DFT results

* Pb2HfTiO6 [P4mm], -0.75% biaxial strain in the (100) plane: PBE (remark: doubtful) c-axis lattice parameter 4.266 Å